{"formula": "gas-phase reaction TaF4(NiPr2) → TaF4(NHiPr) + propene", "xc": "transition-state theory on PBE0-D3(BJ)", "remark": "not checked against measurements", "decadic logarithm of k∞ in s⁻¹ at a temperature of 200 °C": -12.8, "decadic logarithm of k∞ in s⁻¹ at a temperature of 300 °C": -8.2, "decadic logarithm of k∞ in s⁻¹ at a temperature of 400 °C": -4.8}
{"formula": "gas-phase reaction PH2(OMe) → PH + MeOH", "xc": "transition-state theory on r²SCAN-D4//PBE0-D3(BJ)", "remark": "not checked against measurements; the products need a change of spin", "decadic logarithm of k∞ in s⁻¹ at a temperature of 200 °C": -14.7, "decadic logarithm of k∞ in s⁻¹ at a temperature of 300 °C": -9.8, "decadic logarithm of k∞ in s⁻¹ at a temperature of 400 °C": -6.2}